DFT results

Calculations on monoclinic ordered Ge$_{0.25}$Si$_{0.75}$O$_{2}$ (space group C2, No. 5) (-1.5% strain along the [010] axis, no transverse cell relaxation) with RPBE yield an effective mass of electrons of 0.66 m_e. Calculations on a sheet of CuTe$_{2}$Cl (biaxial in-plane strain ε = +3.6%) with DFT (PBEsol) yield a conduction band minimum below the vacuum level of 4.20 eV. Calculations on orthorhombic LaCrGe$_{2}$ (space group Cmcm, No. 63) (applied [100]–[001] shear of +1.12%) with WC yield an electronic DOS in a window of about ±0.2 eV centered on the Fermi energy of 0.579 states/eV per atom, a spin polarisation near the Fermi level of -12.00 % and a maximum spin magnetic moment on a single atom of 3.293 μB. With DFT (PBEsol), we obtain for tetragonal Ni$_{2}$Co$_{3}$Al$_{3}$ (space group P4mm, No. 99) a formation energy per atom of -0.22 eV/atom.